Task: estimate the DFT-r2SCAN result for FeIr (Pm-3m).
Answer: spectral reflectance R(λ) at 450 nm 63 %, spectral reflectance R(λ) at 550 nm 66 %, spectral reflectance R(λ) at 633 nm 64 % and spectral reflectance R(λ) at 650 nm 63 %

Task: estimate the DFT-r2SCAN result for Sn3O4 (P4_2/mbc).
Answer: Bader partial charge averaged over Sn sites 1.77 e and Bader partial charge averaged over O sites -1.33 e

Q: What does DFT-r2SCAN give for SrMgPd2 (R-3m) (remark: metallic, and in good metals electrons carry most of the heat)?
A: The electronic thermal conductivity κe at 300 K estimated using the Wiedemann-Franz law is 71 W/m·K, the ratio of bulk to shear moduli (K/G) is 1.91, the longitudinal sound velocity is 3.70 km/s, the shear sound velocity is 2.05 km/s, the vm is 2.29 km/s, the characteristic Debye temperature Θ is 239 K and the κph,min is 0.53 W/m·K.

Q: What does r2SCAN+rVV10 give for AgSn2Se4 (I-4)?
A: The interband imaginary permittivity ε″ at 0.5 eV is 0.00, the interband imaginary permittivity ε″ at 0.75 eV is 0.00, the interband imaginary permittivity ε″ at 1 eV is 0.88, the interband imaginary permittivity ε″ at 1.25 eV is 3.1, the interband imaginary permittivity ε″ at 1.5 eV is 2.7 and the interband imaginary permittivity ε″ at 2 eV is 3.6.

Q: What does DFT-HSE06 give for Y3PdO6 (R-3)?
A: The theoretical minimum direct energy gap is 2.45 eV.

Task: estimate the r2SCAN+U shifted to the HSE06 gap result for Li2VWO6 (P1).
Answer: photon energy at which the direct absorption coefficient reaches 1 μm⁻¹ 2.87 eV, theoretical optical absorption onset relative to Eg 0.13 eV, photon energy at which the direct absorption coefficient reaches 10 μm⁻¹ 3.72 eV, optical absorption coefficient for vertical transitions at a wavelength of 589 nm 0.00 per μm and photovoltaic efficiency limit of a 0.5 μm film from direct optical transitions 5.4 %

Task: estimate the DFT-r2SCAN result for Bi3InMo2O12 (C2/c).
Answer: electric field gradient Vzz at In -8.45 ×10²¹ V/m², In quadrupolar asymmetry parameter ηQ 0.07, modulus of the indium nuclear quadrupole coupling e²Qq/h 158 MHz, highest zero-field quadrupole resonance frequency of the In nuclei 26.3 MHz, electric field gradient Vzz at Mo 4.61 ×10²¹ V/m² and Mo quadrupolar asymmetry parameter ηQ 0.53

Task: estimate the DFT-r2SCAN result for CaLaIr (Pnma).
Answer: unscreened plasma energy of the conduction electrons 1.57 eV, minimum unscreened plasma energy over polarizations 1.36 eV, lowest plasmon excitation energy 10.40 eV, solar absorptance αs (opaque) 51 %, luminous transmittance of a 10 nm thick film 29 % and spectral extent of optical hyperbolicity 0.00 eV

Q: What does DFT-r2SCAN give for Cu4AuZn (P6/mmm)?
A: The 3d-projected local density of states at the Fermi level per eV per copper atom is 0.096, the 5d-projected local density of states at the Fermi level per eV per gold atom is 0.078 and the 3d-projected local density of states at the Fermi level per eV per zinc atom is 0.007.

Q: What does DFT-r2SCAN give for Fe5Co2Ni3 (C2/m)?
A: The 3d orbital population per Fe atom (occupied states) is 6.7, the centroid of the occupied Fe 3d PDOS (EF = 0) is -3.38 eV, the 3d orbital population per Co atom (occupied states) is 7.8, the centroid of the occupied Co 3d PDOS (EF = 0) is -2.82 eV, the 3d orbital population per Ni atom (occupied states) is 8.8 and the centroid of the occupied Ni 3d PDOS (EF = 0) is -2.72 eV.

Q: What does r2SCAN+rVV10 shifted to the HSE06 gap give for AsI3 (P-31m)?
A: The ordinary-ray index of refraction at a wavelength of 589 nm is 3.67 and the nc(589 nm) is 3.29.
When AsI3 (hexagonal, R-3) is measured, the refractive index is 2.59 (at 589 nm, in the basal plane, approximate) and the refractive index is 2.23 (at 589 nm, along c, approximate).

Task: estimate the DFT-r2SCAN result for Hf2TaFe5B2 (P4/mbm).
Answer: Drude plasma energy ħΩ_p 1.65 eV, RMS Fermi velocity 2.78 ×10⁵ m/s, λ × ρ0 53.6 ×10⁻¹⁶ Ω m², lowest plasma frequency ωp 1.52 eV, Drude plasma energy (maximum over directions) 1.88 eV and resistivity × MFP along the best axis 46.8 ×10⁻¹⁶ Ω m²

Q: What does DFT-r2SCAN give for Ca5MgZn2 (I4/mcm)?
A: The Drude plasma energy ħΩ_p is 3.34 eV, the RMS Fermi velocity is 3.79 ×10⁵ m/s, the λ × ρ0 is 18.2 ×10⁻¹⁶ Ω m², the lowest plasma frequency ωp is 3.31 eV, the Drude plasma energy (maximum over directions) is 3.39 eV and the resistivity × MFP along the best axis is 18.1 ×10⁻¹⁶ Ω m².

Task: estimate the DFT-r2SCAN result for Sc3CoIn3Sn2 (P-62m).
Answer: Drude plasma energy ħΩ_p 2.54 eV, RMS Fermi velocity 4.13 ×10⁵ m/s, λ × ρ0 33.0 ×10⁻¹⁶ Ω m², lowest plasma frequency ωp 2.14 eV, Drude plasma energy (maximum over directions) 2.72 eV and resistivity × MFP along the best axis 29.6 ×10⁻¹⁶ Ω m²

Q: What does DFT-r2SCAN give for Sr2Au3Ga4Sn (P-4m2) (remark: metallic, and in good metals electrons carry most of the heat)?
A: The ratio of bulk to shear moduli (K/G) is 3.12, the longitudinal sound velocity is 3.41 km/s, the shear sound velocity is 1.62 km/s, the vm is 1.82 km/s, the characteristic Debye temperature Θ is 193 K and the κph,min is 0.47 W/m·K.

Task: estimate the DFT-HSE06 result for KSbIF3 (P-1).
Answer: theoretical VBM–CBM gap 4.1 eV

Q: What does DFT-HSE06 give for NaScS2 (R-3m)?
A: The theoretical VBM–CBM gap is 2.7 eV.

Q: What does DFT-r2SCAN give for HfFe4Au (F-43m)?
A: The average volume per atom is 14 Å3/atom.

Q: What does r2SCAN+rVV10 give for Sc5In2Bi2 (Cmce)?
A: The nearest-neighbour In–In distance is 2.90 Å, the shortest Sc–In bond length is 2.93 Å and the shortest Sc–Bi bond length is 3.02 Å.

Q: What does r2SCAN+rVV10 give for Ca3AlSb3 (Cmce)?
A: The theoretical VBM–CBM gap is 0.7 eV.
In experiments on Ca3AlSb3 (Pnma), the band gap is 0.65 eV.

Q: What does DFT-r2SCAN give for Ag2Au3Ga2 (C2/m)?
A: The density of states at the Fermi energy including spin-orbit interaction is 0.27 per eV per atom.

Task: estimate the r2SCAN+rVV10 result for Hf2Zr3P2Te4 (R-3m).
Answer: average imaginary part of the interband relative permittivity (800–2500 nm) 29

Q: What does DFT-r2SCAN give for RbNaPtF6 (P312)?
A: The average volume per atom is 18 Å3/atom.

Task: estimate the r2SCAN+rVV10 result for YAuGeTe3 (P21/m).
Answer: hole mass along the b-axis 0.21 m_0, hole effective mass at 12° from [10−1] 0.54 m_0 and effective hole mass along a direction tilted 21° from the normal to the b–c plane 1.7 m_0

Q: What does DFT-r2SCAN give for PdRhTiSe4 (Cm)?
A: The Bader partial charge averaged over Pd sites is 0.21 e, the Bader partial charge averaged over Rh sites is 0.24 e, the Bader partial charge averaged over Ti sites is 1.63 e and the Bader partial charge averaged over Se sites is -0.52 e.

Task: estimate the DFT-HSE06 result for NaLiGa3 (Cmcm).
Answer: theoretical VBM–CBM gap 0.0 eV

Q: What does DFT-r2SCAN give for Nd2WC2 (P4_2/mnm)?
A: The shear elastic modulus is 75.2 GPa, the E-modulus is 191 GPa, the Poisson's ratio is 0.27, the density ρ is 9.37 g/cm3, the hydrostatic bulk modulus is 138 GPa and the universal anisotropic index is 0.12.

Task: estimate the r2SCAN with spin–orbit coupling result for Fr3MgH5 (I4/mcm).
Answer: spin splitting of the valence band 0.00 meV, coefficient α of the SOC-induced valence-band spin splitting 0.00 eV Å, conduction-band spin splitting 0.00 meV and spin-splitting coefficient α for conduction electrons 0.00 eV Å

Task: estimate the DFT-HSE06 result for C7H7ClO2S (P2_1/c).
Answer: theoretical VBM–CBM gap 4.8 eV

Task: estimate the DFT-r2SCAN result for NdCuMgSe3 (P2_1/m) (remark: 4f levels left out).
Answer: distance to the convex hull 12 meV atom⁻¹ and density ρ 5.80 g/cm3

Q: What does r2SCAN+U give for LiCuNiF6 (P42nm)?
A: The electron band mass is 3.20 m_0.

Task: estimate the DFT-r2SCAN result for Nb3Ru (P4/mmm).
Answer: electric field gradient Vzz at Ru 8.23 ×10²¹ V/m², Ru quadrupolar asymmetry parameter ηQ 0.00, modulus of the ruthenium nuclear quadrupole coupling e²Qq/h 91.5 MHz and highest zero-field quadrupole resonance frequency of the Ru nuclei 27.5 MHz